First-principles data

* Pd6FeY (#123), neutral iron vacancy, 32-atom cell, from the pure elements: r²SCAN+rVV10 ΔEf 1.92 eV
* FeCu4Se2S2 (Fmm2): r2SCAN E_form -0.33 eV atom⁻¹
* Pd6TaMg (#123): HISS average DOS within approximately ±0.4 eV of the Fermi level 0.207 states/eV per atom
* Sn5AlZn6Zr4 (#69): r2SCAN average distance d_avg from Sn to the 12 nearest atoms 3.010 Å
* ZnBeTe2(010) surface (#33), 4.1 Å film: HLE17 EA 3.62 eV
* NbScC2(11-20) surface (#194), 6.4 Å film: r²SCAN+rVV10 (remark: doubtful: it includes the strain energy of another functional's geometry) surface energy 3.00 J/m2
* Ir6Sc2B (#225), titanium-on-scandium substitution, 1 in 8: r2SCAN unit-cell edge length a 7.996 Å, mean distance between the dopant and its 12 nearest neighbours 2.789 Å, per-atom volume change ΔV/V0 -0.559 %
* AlCoMo3Nb3 (#146), palladium-on-cobalt substitution, 1 in 4: r2SCAN energy of substitution -0.35 eV